Calculations on the etch step (*O)2SiF2 + HCl(g) → (*O)SiClF2 + *OH (HCl breaking the Si-O back bond; once the site has reacted with 1 HF) on a-SiO2 (1.4 free OH nm⁻²) (fourfold-coordinated Si, initially 1.58/1.58 Å from its F neighbors and 1.59/1.60 Å from its O neighbors, 1.60 Å bond dissociates, 1.45 nm² simulation cell) with r²SCAN+rVV10 (remark: one patch of a glass that a learned potential made; one site of one small amorphous model; the surface is metastable, as it has a lower form; charges from the smooth valence density) yield a total Bader charge of the atoms that came from the gas (at the transition state) of -0.03 e and a total Bader charge of the atoms that came from the gas (with the products adsorbed) of -0.08 e.